DFT results

Q: What does DFT-r2SCAN give for Ta in the Σ11 (332) symmetric grain boundary with a [1-10] tilt axis in bcc Mo (areal solute density 1.07 atoms/nm²) (remark: this method missed its lab check)?
A: The E_seg at the most stable site (reference: most stable site in bulk Mo, negative = bound) is -0.11 eV.